Computed values

According to HSE06+D3(BJ), a Fe_{Mo} center (site 2 of 2) in Mo2 Re1 S8 Zr1 (Pmm2, orthorhombic) (sublattice concentration 1/4) has a density of states within about 0.4 eV of the Fermi level of 0.203 states/eV per atom.